Formula & Space group & Case & Functional & Theoretical smallest valence-to-conduction band gap at the same k-point [eV] \\
\hline
Mg2HgSe3 & Cc, no. 9 & - & HSE06 & 2.149 \\
WMoS2Te2 & P2/m, no. 10 & nanosheet, 1 ML & r2SCAN+D3(BJ) & 1.565 \\
Ba3AlN3 & P6_3/m, no. 176 & - & HSE06 & 1.230 \\
CaYAgS3 (010) surface & P2_1/m, no. 11 & 7.8 Å slab & HSEsol & 2.888 \\